Computed values

Au1 La1 Pt1 Si2, slab model of the (100) surface, film thickness ~11 Å, plane indexed on the ordered lattice, Pd replacing the outermost Au atoms; GGA-PBEsol; DOS near E$_F$ (about ±0.2 eV): 0.504 states/eV per atom
ScInAl, (11-20) film, about 14 Å thick, with Ga for the outermost Al; N12; DOS near E$_F$ (about ±0.2 eV): 0.547 states/eV per atom
C1 Cr1 Mo1 N1 (11$\bar{2}$0) surface (space group P$\bar{3}$m1), film thickness 5.5 Å; r²SCAN+rVV10 (remark: doubtful); DOS near E$_F$ (about ±0.2 eV): 0.459 states/eV per atom; spin polarisation in the vicinity of the Fermi level: 18.53 %
Mo2 Nb2 S10 W1 (space group Cm), 2D sheet, 1 monolayer; rVV10; DOS near E$_F$ (about ±0.2 eV): 0.385 states/eV per atom
V5Mo4 (space group I4/mmm); GGA-PBEsol; DOS near E$_F$ (about ±0.2 eV): 0.880 states/eV per atom; polycrystalline shear modulus in the Voigt-Reuss-Hill approximation: 66.01 GPa; Young's modulus E in the Hill approximation: 180.9 GPa; single-crystal elastic constant C11: 387.0 GPa; single-crystal elastic constant C12: 155.3 GPa; single-crystal elastic constant C13: 154.9 GPa
Zr2ZnAl (space group Amm2); HSE; DOS near E$_F$ (about ±0.2 eV): 0.638 states/eV per atom; average Fermi velocity: 4.761 10⁵ m/s
Au2 Nb1 (10$\bar{1}$0) surface (space group P6/mmm), film thickness 16.0 Å; r²SCAN; DOS near E$_F$ (about ±0.2 eV): 0.645 states/eV per atom
copper diselenide (CuSe$_2$), slab model of the (10$\bar{1}$0) surface, roughly 10 Å in thickness, outermost Se sites occupied by S; GGA-PBEsol; DOS near E$_F$ (about ±0.2 eV): 0.513 states/eV per atom
Ag1 Au3 (space group P$\bar{6}$m2); MS0; DOS near E$_F$ (about ±0.2 eV): 0.301 states/eV per atom; average Fermi velocity: 12.15 10⁵ m/s
Mn1 Ru1 Sc1 Si2 (100) surface (space group I$\bar{4}$m2), film thickness 5.8 Å; r²SCAN; DOS near E$_F$ (about ±0.2 eV): 0.479 states/eV per atom; spin polarisation in the vicinity of the Fermi level: 0.49 %; highest spin moment of any atom: 3.676 μ_B
Au1 C2 Nb4 Si1 (11$\bar{2}$0) surface (space group P$\bar{6}$m2), film thickness 7.9 Å; BEEF-vdW; DOS near E$_F$ (about ±0.2 eV): 0.655 states/eV per atom
Ta2Rh2In (space group I4/mmm); HSE; DOS near E$_F$ (about ±0.2 eV): 0.479 states/eV per atom
As1 Cr2 (100) surface (space group P4/nmm), film thickness 5.2 Å; GGA-PBEsol (remark: doubtful); DOS near E$_F$ (about ±0.2 eV): 0.841 states/eV per atom; spin polarisation in the vicinity of the Fermi level: 16.54 %; highest spin moment of any atom: 2.715 μ_B
Ni1 Pd2, slab model of the (001) surface, ~12 Å thick ({110} of the parent cubic lattice), outermost Pd replaced by Cu; r²SCAN; DOS near E$_F$ (about ±0.2 eV): 0.833 states/eV per atom; spin polarisation in the vicinity of the Fermi level: -65.04 %; highest spin moment of any atom: 0.965 μ_B
Sc4 Si1 Te3 (100) surface (space group I4/mmm), film thickness 5.7 Å; GAM; DOS near E$_F$ (about ±0.2 eV): 0.605 states/eV per atom
Al1 Co2 Ta2 (100) surface (space group P4/mbm), film thickness 10.2 Å; GGA-PBEsol; DOS near E$_F$ (about ±0.2 eV): 0.795 states/eV per atom
N5 Ti1 Zr4 (space group I4/m); HSE03; DOS near E$_F$ (about ±0.2 eV): 0.351 states/eV per atom
SrPdZnGe2 (space group I-4m2), (100) surface, 8.5 Å film; r²SCAN (remark: doubtful); DOS near E$_F$ (about ±0.2 eV): 0.390 states/eV per atom
L12 TaCo$_3$ (311) surface, film thickness 6.5 Å; GGA-PBEsol; DOS near E$_F$ (about ±0.2 eV): 1.065 states/eV per atom; spin polarisation in the vicinity of the Fermi level: -59.97 %; highest spin moment of any atom: 1.478 μ_B
AuCu2Zn (space group I-4m2), (100) surface, 3.8 Å film; r²SCAN+rVV10; DOS near E$_F$ (about ±0.2 eV): 0.338 states/eV per atom
C4 Mo1 Ti4 (001) surface (space group I4/m), film thickness 8.6 Å; GGA-PBEsol; DOS near E$_F$ (about ±0.2 eV): 0.309 states/eV per atom
Al2 Co1 Cu1 Ni1 (space group P3m1); DFT-LDA; DOS near E$_F$ (about ±0.2 eV): 0.558 states/eV per atom
Al1 La1 Mg1 Pd2 (100) surface (space group P4/nmm), film thickness 10.7 Å; GGA-PBEsol; DOS near E$_F$ (about ±0.2 eV): 0.618 states/eV per atom
Co5GeSi4 (space group P4/m), (110) surface, 13.6 Å film; HSE; DOS near E$_F$ (about ±0.2 eV): 0.194 states/eV per atom